Relaxed structures from a DFT study of these cases:
- an O vacancy with added H near the interface of monoclinic HfO2(001) on amorphous SiO2
- an O vacancy near the interface of monoclinic HfO2(001) on amorphous SiO2

They can include metastable forms and reference structures, such as a clean host or a free molecule. Learned potentials proposed many of the starting structures, and made any amorphous part.

A periodic cell (HHf50O177Si39, charge +2, net moment 1 μB), relaxed in r2SCAN:
267
Lattice="11.4649 0 0 0.1224 11.5557 0 0 0 26.6217" pbc="T T T"
O 0.541 4.072 0.045
O 10.487 1.833 0.101
O 2.885 8.633 0.083
O 7.941 8.842 0.117
O 3.443 11.31 0.094
O 1.179 6.725 0.205
O 6.129 4.149 0.301
O 2.78 2.284 0.514
O 9.653 5.282 0.546
O 0.592 9.302 0.502
O 7.449 0.25 0.621
O 5.471 6.999 0.747
Hf 5.678 11.394 0.661
Hf 3.559 6.771 0.921
Hf 9.999 9.009 0.965
Hf 0.779 2.226 1.209
Hf 7.746 4.489 1.222
Hf 9.123 0.782 1.39
Hf 4.708 3.18 1.373
Hf 2.402 10.087 1.538
Hf 0.135 5.575 1.57
Hf 6.825 7.99 1.667
O 1.188 0.306 1.786
O 8.298 2.685 1.81
O 3.602 4.896 1.76
O 5.844 9.723 1.891
O 10.638 7.351 2.011
O 5.467 1.446 2.373
O 10.129 10.687 2.41
O 0.909 3.765 2.542
O 7.748 6.159 2.459
O 3.284 8.346 2.568
O 10.812 1.741 2.744
O 8.613 8.665 2.726
O 6.291 4.022 2.822
O 1.661 6.265 2.838
O 3.843 10.958 2.791
O 3.525 2.838 3.236
O 10.326 5.107 3.239
O 8.134 0.55 3.284
O 1.235 9.722 3.272
O 5.884 7.57 3.495
Hf 0.33 11.544 3.644
Hf 7.133 2.284 3.666
Hf 2.615 4.61 3.684
Hf 9.494 6.958 3.694
Hf 4.83 9.338 3.735
Hf 3.968 1.044 4.021
Hf 10.855 3.345 4.139
Hf 1.767 7.925 4.115
Hf 8.667 10.297 4.084
Hf 6.315 5.681 4.153
O 1.933 0.763 4.436
O 8.849 3.023 4.515
O 4.317 5.378 4.486
O 6.653 10.022 4.462
O 11.223 7.546 4.58
O 5.857 1.299 5.045
O 1.301 3.618 5.111
O 8.211 5.914 5.117
O 10.545 10.532 5.068
O 3.64 8.229 5.165
O 11.142 1.455 5.352
O 6.587 3.763 5.391
O 2.055 6.063 5.428
O 8.941 8.375 5.378
O 4.365 10.704 5.359
O 3.59 2.034 5.924
O 1.36 8.978 5.929
O 8.278 11.303 5.93
O 10.491 4.38 5.965
O 5.952 6.584 6.058
Hf 1.589 1.724 6.278
Hf 8.475 4.043 6.324
Hf 10.848 8.614 6.327
Hf 6.28 10.959 6.278
Hf 3.928 6.342 6.359
Hf 9.902 0.405 6.705
Hf 5.316 2.732 6.708
Hf 3.107 9.639 6.732
Hf 0.765 5.052 6.766
Hf 7.696 7.339 6.764
O 6.714 9.12 7.112
O 2.154 11.44 7.095
O 8.986 2.234 7.16
O 4.354 4.512 7.156
O 11.314 6.85 7.249
O 6.211 1.04 7.674
O 1.646 3.354 7.731
O 10.886 10.264 7.688
O 8.57 5.654 7.77
O 4.002 7.947 7.778
O 4.777 10.513 7.944
O 0.102 1.273 7.97
O 7.014 3.618 7.992
O 9.341 8.193 8.036
O 2.442 5.922 8.051
O 8.814 0.061 8.525
O 1.992 9.267 8.527
O 4.271 2.401 8.585
O 11.137 4.695 8.633
O 6.651 7.026 8.692
Hf 7.907 1.859 8.895
Hf 5.674 8.799 8.92
Hf 1.077 11.076 8.875
Hf 3.313 4.185 8.959
Hf 10.208 6.5 9.035
Hf 4.709 0.566 9.284
Hf 0.147 2.883 9.357
Hf 7.091 5.19 9.399
Hf 2.502 7.523 9.415
Hf 9.382 9.818 9.353
O 2.704 0.15 9.766
O 7.401 9.517 9.753
O 9.633 2.381 9.93
O 5.089 4.901 9.854
O 0.529 7.099 9.934
O 6.575 0.827 10.265
O 2.033 3.073 10.323
O 11.254 10.105 10.295
O 8.944 5.36 10.388
O 4.365 7.758 10.42
O 0.44 0.99 10.546
O 7.314 3.292 10.53
O 5.138 10.197 10.513
O 2.81 5.546 10.622
O 9.687 7.883 10.726
O 4.307 1.504 11.143
O 8.957 11.013 11.119
O 2.064 8.942 11.169
O 11.258 3.853 11.26
Hf 2.313 1.205 11.498
O 6.702 6.154 11.546
Hf 9.202 3.668 11.567
Hf 4.709 5.898 11.614
Hf 7.048 10.465 11.592
Hf 0.13 8.183 11.65
Hf 10.578 0.072 11.791
Hf 6.139 2.187 11.802
Hf 3.838 9.45 11.874
Hf 1.555 4.556 12.034
Hf 8.399 7.035 12.394
O 7.599 8.826 12.44
O 5.006 3.849 12.459
O 1.488 6.855 12.514
O 10.738 9.775 12.733
O 7.213 0.646 12.902
O 9.696 1.588 12.897
O 2.547 2.853 12.857
O 0.877 0.441 13.028
O 7.665 3.042 13.023
O 3.985 7.746 13.008
O 5.328 10.587 13.013
O 9.372 4.979 13.072
O 10.52 7.111 13.189
O 3.306 5.386 13.257
H 10.126 9.567 13.451
O 4.835 1.649 13.628
Si 4.002 3.128 13.554
Si 2.714 6.87 13.576
Si 8.261 1.677 13.678
O 0.489 4.801 13.654
Si 10.601 5.606 13.952
Si 5.044 0.096 14.236
O 1.614 9.748 14.197
O 8.107 6.938 14.366
Si 0.889 11.227 14.454
O 10.815 11.007 14.968
O 3.847 11.153 14.972
O 3.858 3.535 15.061
O 2.27 7.35 15.057
O 8.178 1.651 15.292
O 6.132 0.186 15.404
O 10.412 5.402 15.543
Si 1.657 8.77 15.537
O 9.046 9.132 15.463
O 1.49 0.359 15.731
Si 8.278 7.695 15.768
O 0.122 8.722 16.015
Si 10.384 9.824 16.036
Si 6.866 1.353 16.26
Si 2.937 11.14 16.301
O 5.958 2.696 16.405
O 6.827 7.91 16.406
Si 4.589 3.58 16.497
O 2.561 9.583 16.615
O 4.809 5.149 16.771
O 9.112 6.977 16.98
Si 10.304 5.887 17.091
O 3.471 0.342 17.537
O 3.51 2.98 17.525
O 0.231 6.577 17.538
O 10.203 10.444 17.482
O 4.621 7.698 17.633
O 7.187 0.776 17.725
Si 6.121 8.321 17.79
Si 4.251 6.142 17.936
O 6.32 9.911 17.875
O 2.672 5.99 18.129
O 10.039 4.744 18.241
Si 3.096 1.69 18.39
O 1.521 1.64 18.698
Si 7.025 11.075 18.75
Si 1.257 6.393 18.774
Si 10.064 10.618 19.087
O 6.702 7.694 19.179
O 5.039 5.655 19.254
O 8.469 10.683 19.389
O 10.73 0.4 19.495
O 1.397 7.764 19.597
O 4.006 1.728 19.699
Si 10.747 4.42 19.707
O 0.684 5.232 19.736
O 10.782 9.381 19.846
Si 0.401 1.481 19.871
O 5.938 11.359 19.901
O 11.07 2.869 19.96
Si 6.194 6.435 20.066
O 7.439 5.466 20.343
Si 0.757 8.945 20.473
O 1.824 10.177 20.453
Si 4.833 0.788 20.717
O 9.84 4.87 20.969
O 1.194 1.04 21.234
O 5.872 1.711 21.52
O 5.501 6.827 21.488
O 3.682 0.018 21.592
Si 8.366 5.011 21.587
Si 2.199 11.267 21.611
O 5.253 4.193 21.971
O 0.553 8.499 22.021
O 7.781 3.588 22.165
Si 6.275 3.002 22.38
Si 5.051 5.694 22.558
O 8.319 6.172 22.741
O 1.707 10.616 23.036
O 3.551 5.814 23.084
Si 0.745 9.326 23.4
O 6.068 2.479 23.91
O 5.998 5.809 23.868
Si 7.389 6.578 24.022
O 10.772 9.786 23.96
O 10.129 0.684 24.326
O 1.697 4.692 24.345
O 7.116 8.144 24.274
O 11.243 2.97 24.407
Si 3.215 5.164 24.537
O 8.275 10.403 24.501
O 3.531 1.411 24.583
O 1.338 8.386 24.579
O 10.69 5.48 24.761
Si 9.806 10.751 24.799
Si 4.806 2.42 24.893
O 4.12 3.871 24.933
Si 0.329 4.348 25.053
Si 11.089 1.6 25.198
Si 7.273 9.4 25.293
O 8.121 6 25.363
O 1.122 1.06 25.682
O 3.455 6.211 25.692
O 5.936 10.181 25.717
Si 9.677 6.193 25.789
Si 2.759 1.08 25.971
O 10.133 7.704 26.015
Si 1.385 8.205 26.177
O 5.21 1.814 26.369
O 9.971 10.76 26.425

A periodic cell (HHf50O177Si39, charge +2, net moment 1 μB), relaxed in r2SCAN:
267
Lattice="11.4649 0 0 0.1224 11.5557 0 0 0 26.6217" pbc="T T T"
O 10.498 1.83 0.111
O 0.529 4.071 0.059
O 2.903 8.629 0.097
O 7.954 8.826 0.101
O 3.455 11.317 0.085
O 1.189 6.724 0.229
O 6.18 4.144 0.302
O 2.802 2.292 0.512
O 9.655 5.308 0.516
O 0.612 9.307 0.514
O 7.47 0.26 0.612
Hf 5.702 11.397 0.643
O 5.484 7 0.761
Hf 3.572 6.772 0.956
Hf 10.018 9.013 0.964
Hf 0.797 2.234 1.211
Hf 7.786 4.493 1.234
Hf 9.142 0.781 1.39
Hf 4.742 3.181 1.357
Hf 2.428 10.098 1.536
Hf 0.145 5.577 1.572
Hf 6.847 7.994 1.661
O 1.21 0.312 1.779
O 8.337 2.693 1.826
O 3.64 4.891 1.767
O 5.875 9.733 1.888
O 10.657 7.355 2.015
O 5.498 1.459 2.363
O 10.155 10.695 2.411
O 0.935 3.776 2.546
O 7.774 6.173 2.462
O 3.314 8.361 2.576
O 10.841 1.751 2.75
O 8.637 8.676 2.727
O 6.325 4.033 2.827
O 1.697 6.273 2.828
O 3.873 10.972 2.783
O 3.56 2.849 3.231
O 10.333 5.108 3.231
O 8.152 0.555 3.276
O 1.264 9.734 3.271
O 5.915 7.588 3.497
Hf 0.242 0.002 3.641
Hf 7.171 2.298 3.666
Hf 2.653 4.619 3.679
Hf 9.522 6.973 3.698
Hf 4.867 9.357 3.729
Hf 4.004 1.058 4.011
Hf 10.89 3.357 4.142
Hf 1.799 7.936 4.109
Hf 8.704 10.313 4.08
Hf 6.348 5.699 4.15
O 1.966 0.789 4.422
O 8.887 3.013 4.543
O 4.349 5.405 4.479
O 6.691 10.034 4.468
O 11.256 7.55 4.584
O 5.892 1.322 5.043
O 1.335 3.638 5.107
O 8.245 5.934 5.117
O 10.576 10.554 5.054
O 3.675 8.251 5.16
O 11.181 1.476 5.356
O 6.629 3.79 5.391
O 2.088 6.085 5.423
O 8.982 8.398 5.389
O 4.404 10.726 5.351
O 3.63 2.054 5.917
O 1.397 8.995 5.917
O 8.315 11.354 5.919
O 10.53 4.42 5.956
O 5.988 6.616 6.055
Hf 1.631 1.747 6.268
Hf 8.518 4.071 6.328
Hf 3.962 6.38 6.349
Hf 10.891 8.637 6.328
Hf 6.322 10.986 6.269
Hf 9.94 0.43 6.701
Hf 5.356 2.761 6.697
Hf 3.142 9.664 6.718
Hf 0.803 5.079 6.761
Hf 7.73 7.365 6.764
O 4.386 4.542 7.129
O 6.777 9.164 7.123
O 2.18 11.459 7.065
O 9.085 2.293 7.226
O 11.373 6.885 7.277
O 10.915 10.299 7.64
O 6.272 1.075 7.675
O 1.679 3.38 7.719
O 8.612 5.687 7.761
O 4.038 7.982 7.77
O 4.824 10.549 7.931
O 0.14 1.297 7.978
O 7.061 3.643 7.985
O 2.474 5.956 8.044
O 9.388 8.204 8.071
O 8.834 0.084 8.527
O 2.022 9.297 8.508
O 4.326 2.445 8.569
O 11.173 4.719 8.642
O 6.692 7.071 8.677
Hf 7.958 1.891 8.909
Hf 3.368 4.235 8.936
Hf 5.708 8.84 8.918
Hf 1.122 11.102 8.863
Hf 10.29 6.55 9.071
Hf 4.781 0.606 9.258
Hf 0.197 2.901 9.346
Hf 9.386 9.841 9.347
Hf 7.16 5.239 9.37
Hf 2.526 7.565 9.423
O 2.775 0.217 9.709
O 5.148 4.966 9.806
O 7.408 9.541 9.793
O 0.56 7.165 10.006
O 9.691 2.25 10.091
O 11.234 10.198 10.192
O 6.631 0.875 10.277
O 2.072 3.146 10.284
O 9.022 5.387 10.347
O 4.414 7.814 10.401
O 0.571 1.04 10.546
O 7.384 3.358 10.515
O 5.151 10.254 10.526
O 2.873 5.603 10.602
O 9.745 7.981 10.839
O 4.371 1.581 11.098
O 2.118 8.972 11.126
O 11.288 3.871 11.246
O 8.97 10.966 11.166
Hf 2.428 1.267 11.443
O 6.789 6.21 11.51
Hf 9.239 3.754 11.57
Hf 4.795 5.96 11.566
Hf 7.039 10.507 11.63
Hf 10.534 0.249 11.659
Hf 6.195 2.258 11.803
Hf 0.184 8.322 11.756
Hf 3.867 9.465 11.881
Hf 1.571 4.627 11.973
O 5.094 3.964 12.402
O 1.551 6.869 12.514
Hf 8.415 7.132 12.469
O 7.492 8.86 12.506
O 11.319 10.215 12.662
O 2.585 2.93 12.801
O 7.204 0.688 12.909
O 7.758 3.068 13.013
O 9.445 5.088 13.046
O 4.048 7.698 12.963
O 5.237 10.697 13.036
O 9.732 1.525 13.057
O 0.872 0.664 13.205
O 3.361 5.327 13.231
O 10.579 7.235 13.29
Si 4.016 3.356 13.512
O 4.914 1.852 13.561
O 0.528 4.844 13.623
Si 2.788 6.826 13.566
Si 8.258 1.682 13.725
H 0.931 1.409 13.826
Si 10.67 5.688 13.968
O 1.624 9.443 14.043
Si 4.91 0.294 14.179
Si 0.545 10.754 14.174
O 8.033 6.887 14.392
O 3.419 0.097 14.714
O 10.557 10.491 14.908
O 3.835 3.579 15.061
O 2.43 7.211 15.086
O 8.037 1.672 15.322
O 5.906 0.261 15.43
Si 1.833 8.663 15.502
O 10.505 5.443 15.552
O 1.209 11.484 15.558
Si 8.132 7.358 15.929
O 9.166 8.601 16.027
Si 2.721 11.202 16.043
O 0.382 8.606 16.174
Si 10.468 9.504 16.195
Si 6.725 1.377 16.29
O 2.874 9.598 16.306
O 6.671 7.774 16.429
O 5.853 2.735 16.504
Si 4.478 3.614 16.541
O 4.673 5.181 16.84
O 8.649 6.26 17.024
Si 10.127 5.621 17.132
O 3.136 0.423 17.32
O 3.353 3.023 17.528
O 10.398 10.342 17.549
O 4.429 7.73 17.628
O 7.09 0.745 17.716
O 11.258 6.595 17.767
Si 5.952 8.297 17.769
O 6.23 9.88 17.808
Si 4.012 6.188 17.938
O 2.408 6.056 17.973
O 10.105 4.344 18.158
Si 2.926 1.683 18.319
Si 6.977 11.008 18.702
O 1.383 1.696 18.756
Si 1.038 6.358 18.784
Si 10.054 10.549 19.109
O 6.504 7.693 19.177
O 4.713 5.748 19.326
O 8.438 10.594 19.274
O 3.938 1.544 19.543
O 10.658 0.35 19.573
Si 10.697 4.271 19.705
O 0.627 5.103 19.715
O 1.276 7.681 19.654
O 5.946 11.275 19.911
Si 0.33 1.42 19.967
O 10.7 9.34 19.975
Si 5.984 6.44 20.058
O 10.992 2.784 20.215
O 7.217 5.428 20.26
Si 0.688 8.881 20.535
O 1.784 10.087 20.477
Si 4.785 0.717 20.637
O 9.681 4.9 20.793
O 1.182 0.95 21.275
O 5.753 1.746 21.401
Si 8.227 5.009 21.457
O 5.415 6.847 21.526
Si 2.198 11.182 21.618
O 3.794 11.507 21.558
O 5.167 4.205 21.992
O 7.694 3.577 22.06
O 0.533 8.43 22.085
Si 6.194 2.99 22.305
Si 5.002 5.704 22.594
O 8.232 6.172 22.615
O 3.516 5.831 23.148
O 1.744 10.545 23.059
Si 0.759 9.282 23.436
O 6.04 2.421 23.829
O 5.987 5.816 23.877
Si 7.389 6.582 23.952
O 10.8 9.777 23.999
O 7.126 8.148 24.236
O 10.14 0.677 24.33
O 11.194 2.984 24.422
O 1.736 4.586 24.385
O 8.294 10.397 24.5
O 3.528 1.415 24.575
Si 3.226 5.133 24.584
O 1.354 8.342 24.607
O 10.76 5.522 24.754
Si 9.821 10.747 24.809
Si 4.822 2.399 24.867
O 4.18 3.868 24.955
Si 0.335 4.339 25.063
Si 11.086 1.605 25.203
O 8.179 6.011 25.257
Si 7.287 9.387 25.274
O 1.129 1.086 25.682
O 3.446 6.174 25.745
O 5.955 10.173 25.71
Si 9.705 6.215 25.754
Si 2.767 1.089 25.967
O 10.158 7.723 26.013
Si 1.401 8.198 26.202
O 5.24 1.805 26.345
O 9.98 10.764 26.436

A periodic cell (HHf50O177Si39, charge +2, net moment 1 μB), relaxed in r2SCAN:
267
Lattice="11.4649 0 0 0.1224 11.5557 0 0 0 26.6217" pbc="T T T"
O 0.535 4.074 0.036
O 10.488 1.831 0.09
O 2.884 8.634 0.078
O 7.937 8.846 0.11
O 3.443 11.313 0.089
O 1.175 6.728 0.196
O 6.125 4.154 0.296
O 2.778 2.286 0.505
O 9.648 5.284 0.536
O 0.591 9.303 0.493
O 7.447 0.25 0.615
O 5.467 7.001 0.739
Hf 5.676 11.397 0.659
Hf 3.555 6.771 0.916
Hf 9.998 9.011 0.954
Hf 0.778 2.227 1.2
Hf 7.744 4.488 1.214
Hf 9.122 0.782 1.379
Hf 4.707 3.181 1.369
Hf 2.401 10.087 1.531
Hf 0.131 5.576 1.56
Hf 6.822 7.989 1.659
O 1.188 0.306 1.776
O 8.293 2.683 1.8
O 3.6 4.896 1.754
O 5.841 9.722 1.886
O 10.632 7.349 2
O 5.464 1.444 2.369
O 10.125 10.686 2.394
O 0.906 3.765 2.534
O 7.744 6.157 2.452
O 3.283 8.344 2.561
O 10.809 1.74 2.733
O 8.61 8.662 2.718
O 6.288 4.019 2.815
O 1.659 6.263 2.828
O 3.841 10.954 2.79
O 3.52 2.834 3.228
O 10.323 5.106 3.229
O 8.132 0.548 3.276
O 1.232 9.719 3.259
O 5.88 7.567 3.488
Hf 0.328 11.542 3.631
Hf 7.128 2.28 3.659
Hf 2.61 4.607 3.678
Hf 9.49 6.955 3.685
Hf 4.828 9.335 3.732
Hf 3.966 1.042 4.016
Hf 10.85 3.343 4.129
Hf 6.31 5.678 4.145
Hf 1.767 7.923 4.104
Hf 8.662 10.294 4.072
O 1.931 0.755 4.43
O 8.844 3.026 4.5
O 4.314 5.371 4.481
O 6.649 10.016 4.458
O 11.222 7.542 4.566
O 5.855 1.294 5.04
O 10.537 10.532 5.043
O 1.297 3.614 5.104
O 8.206 5.91 5.109
O 3.639 8.223 5.158
O 11.14 1.452 5.338
O 6.58 3.758 5.385
O 2.052 6.058 5.421
O 8.937 8.368 5.374
O 4.367 10.698 5.366
O 3.587 2.038 5.913
O 1.358 8.978 5.914
O 8.273 11.29 5.923
O 10.485 4.373 5.957
O 5.949 6.575 6.053
Hf 1.587 1.718 6.269
Hf 8.468 4.042 6.314
Hf 10.847 8.601 6.315
Hf 6.279 10.947 6.278
Hf 3.925 6.333 6.353
Hf 9.899 0.402 6.681
Hf 5.313 2.724 6.703
Hf 3.103 9.629 6.727
Hf 0.759 5.043 6.76
Hf 7.691 7.331 6.759
O 8.969 2.225 7.132
O 6.697 9.105 7.11
O 2.17 11.444 7.094
O 4.353 4.506 7.16
O 11.311 6.839 7.24
O 10.877 10.264 7.641
O 6.2 1.031 7.669
O 1.645 3.343 7.729
O 8.556 5.645 7.765
O 3.996 7.935 7.77
O 0.097 1.268 7.955
O 7.006 3.611 7.989
O 2.429 5.906 8.042
O 9.342 8.173 8.031
O 4.773 10.495 7.973
O 8.814 0.064 8.512
O 1.979 9.257 8.504
O 4.257 2.386 8.582
O 11.14 4.686 8.629
O 6.636 7.017 8.695
Hf 7.912 1.859 8.876
Hf 5.657 8.784 8.927
Hf 1.08 11.081 8.865
Hf 3.302 4.174 8.955
Hf 10.213 6.487 9.046
Hf 4.704 0.561 9.291
Hf 9.395 9.816 9.303
Hf 0.145 2.867 9.357
Hf 7.096 5.183 9.398
Hf 2.447 7.507 9.399
O 7.394 9.52 9.714
O 2.719 0.105 9.795
O 9.629 2.414 9.882
O 5.083 4.877 9.863
O 0.5 7.095 9.93
O 11.241 10.096 10.192
O 6.588 0.816 10.255
O 2.037 3.066 10.33
O 8.945 5.342 10.382
O 4.338 7.757 10.415
O 0.462 0.966 10.539
O 7.311 3.28 10.529
O 2.797 5.546 10.621
O 5.147 10.211 10.602
O 9.636 7.898 10.761
O 2.033 8.921 11.118
O 8.99 10.93 11.115
O 4.32 1.501 11.151
O 11.258 3.845 11.263
Hf 2.305 1.218 11.5
O 6.694 6.133 11.545
Hf 7.107 10.46 11.523
Hf 9.21 3.64 11.57
Hf 4.703 5.881 11.6
Hf 11.52 8.208 11.719
Hf 6.152 2.181 11.79
Hf 3.742 9.401 11.825
Hf 10.768 11.493 11.82
Hf 1.537 4.574 12.045
Hf 8.37 7.051 12.412
O 5.014 3.814 12.482
O 7.408 8.791 12.452
O 1.476 6.879 12.551
O 11.029 9.814 12.72
O 9.686 1.537 12.841
O 7.18 0.608 12.897
O 2.538 2.882 12.865
O 0.946 0.51 13.048
O 7.662 2.998 13.023
O 3.982 7.787 13.031
O 9.333 4.948 13.083
O 10.468 7.074 13.19
O 3.32 5.41 13.255
O 5.403 10.422 13.3
O 4.739 1.562 13.645
Si 3.991 3.113 13.559
Si 2.714 6.886 13.594
Si 8.279 1.627 13.652
O 0.464 4.799 13.659
H 5.836 9.666 13.751
Si 10.562 5.584 13.959
O 1.714 9.789 14.235
Si 4.999 0.138 14.418
O 8.073 6.956 14.379
Si 0.91 11.239 14.44
O 10.838 11.042 14.958
O 3.924 3.536 15.064
O 2.3 7.365 15.084
O 3.898 11.065 15.179
O 8.233 1.636 15.274
O 6.161 0.257 15.48
Si 1.624 8.77 15.537
O 8.961 9.174 15.491
O 10.38 5.392 15.553
O 1.504 0.391 15.727
Si 8.251 7.718 15.78
O 11.52 8.667 15.866
Si 10.362 9.821 15.948
Si 6.95 1.424 16.292
O 6.057 2.78 16.404
O 6.787 7.923 16.406
Si 2.85 11.12 16.413
Si 4.654 3.615 16.5
O 2.41 9.578 16.715
O 4.818 5.191 16.767
O 9.084 6.986 16.982
Si 10.278 5.896 17.093
O 10.263 10.392 17.434
O 3.6 2.957 17.512
O 0.205 6.593 17.541
O 4.601 7.744 17.648
O 3.371 0.314 17.66
O 7.242 0.833 17.753
Si 6.108 8.358 17.8
Si 4.239 6.179 17.93
O 6.345 9.949 17.868
O 2.661 5.997 18.099
O 10.018 4.75 18.243
Si 3.106 1.734 18.431
O 1.533 1.81 18.729
Si 7.067 11.105 18.748
Si 1.247 6.386 18.762
Si 10.114 10.614 19.026
O 5.023 5.689 19.25
O 6.686 7.728 19.188
O 10.792 0.403 19.404
O 8.519 10.695 19.351
O 1.401 7.741 19.608
O 4.033 1.768 19.729
Si 10.729 4.422 19.707
O 0.686 5.203 19.707
O 10.81 9.393 19.831
Si 0.401 1.515 19.862
O 5.977 11.391 19.897
O 11.006 2.865 19.997
Si 6.182 6.46 20.067
O 7.427 5.488 20.336
O 1.853 10.162 20.444
Si 0.774 8.941 20.465
Si 4.856 0.8 20.724
O 9.836 4.915 20.963
O 1.196 1.03 21.21
O 5.891 1.71 21.548
O 5.49 6.838 21.492
O 3.696 0.018 21.576
Si 8.36 5.038 21.58
Si 2.212 11.264 21.595
O 5.255 4.198 21.965
O 0.558 8.503 22.015
O 7.785 3.612 22.16
Si 6.285 3.017 22.387
Si 5.045 5.697 22.555
O 8.308 6.197 22.735
O 1.715 10.621 23.022
O 3.545 5.811 23.078
Si 0.751 9.333 23.39
O 6.079 2.507 23.922
O 5.991 5.811 23.865
O 10.777 9.792 23.949
Si 7.379 6.588 24.02
O 10.127 0.686 24.315
O 1.689 4.699 24.338
O 7.098 8.151 24.272
O 11.243 2.97 24.397
Si 3.208 5.167 24.533
O 8.275 10.402 24.491
O 3.541 1.412 24.577
O 1.341 8.393 24.571
O 10.68 5.478 24.751
Si 9.806 10.752 24.788
Si 4.809 2.428 24.894
O 4.111 3.874 24.934
Si 0.322 4.35 25.044
Si 11.09 1.599 25.187
Si 7.269 9.407 25.288
O 8.114 6.007 25.356
O 1.124 1.059 25.668
O 3.451 6.216 25.685
O 5.934 10.191 25.711
Si 9.671 6.195 25.78
Si 2.76 1.081 25.962
O 10.13 7.706 26.004
Si 1.384 8.207 26.169
O 5.21 1.818 26.369
O 9.97 10.76 26.413
